Task: estimate the PBEsol result for the (110) surface of TaNbC2 (P4/mmm) (6.7 Å film).
Answer: specific surface energy 1.8 J/m^2

Task: estimate the PBE result for the (11-20) facet of CaMn2P2 (P-3m1) (slab thickness = 7.5 Å).
Answer: near-Fermi-level density of states (DOS, window half-width ≈ 0.2 eV) 0.647 states/eV per atom, spin polarization ratio near the Fermi energy 2.24 % and largest local spin magnetic moment μ_spin 2.818 μB

Task: estimate the LDA result for the (11-20) facet of AgInAsI (R3m) (slab thickness = 4.3 Å).
Answer: ionization potential (IP) 5.5 eV

Task: estimate the PBE result for the (1 0 0) facet of ordered NbAs0.5P0.5 (Imm2) (slab thickness = 5.1 Å).
Answer: near-Fermi-level density of states (DOS, window half-width ≈ 0.2 eV) 0.815 states/eV per atom

Q: What does PBE give for the (0 0 1) facet of monoclinic Cr3Se4 (slab thickness = 11.4 Å)?
A: The near-Fermi-level density of states (DOS, window half-width ≈ 0.2 eV) is 0.404 states/eV per atom, the spin polarization ratio near the Fermi energy is 87.83 % and the largest local spin magnetic moment μ_spin is 3.135 μB.

Task: estimate the PET-OMat-S+D3(BJ) (machine-learned potential) result for Cd2AsBr (R3m).
Answer: bulk modulus B0 28 GPa

Task: estimate the PBEsol result for the (1 1 0) facet of LaNi2SiGe (I4mm) (slab thickness = 8.2 Å).
Answer: electron work function 3.9 eV

Q: What does HSE06@PBE give for the (1 1 0) facet of zinc-blende Si0.5Ge0.5 (H-terminated 7.9 Å slab)?
A: The theoretical band gap is 1.8 eV.
Measurements on Si0.5Ge0.5 (alloy, amorphous) find an optical gap of 1.43 eV (film, hydrogenated a-Si,Ge:H, about 50 at.% Ge, magnetron sputtered, Tauc plot).

Task: estimate the PET-MAD-S 1.6+D3(BJ) (machine-learned potential) result for Bi2Te3 (R-3m).
Answer: formation enthalpy -0.3 eV/atom
When Bi2Te3 (R-3m) is measured, the formation enthalpy is -77.4 kJ/mol, or -0.16 eV/atom (298 K).

Task: estimate the PBE0@PBE result for the (11-20) facet of ordered Mg0.5Zn0.5Se (P3m1) (slab thickness = 8.3 Å).
Answer: ionization potential (IP) 7.1 eV

Task: estimate the r2SCAN result for Cs4MnCoS4 (I222).
Answer: largest local spin magnetic moment μ_spin 4.226 μB

Task: estimate the HSE06@PBE result for a 2D sheet of Sn2SiGeSe2S6.
Answer: ionization potential (IP) 6.7 eV